* Ge4SSe2Te in #6: r²SCAN+rVV10 (remark: doubtful: the cell and its end members may not have kept one structure) mixing energy relative to Ge<sub>4</sub>SSe<sub>3</sub> and Ge<sub>4</sub>STe<sub>3</sub> in the Pm structure 10.44 meV atom⁻¹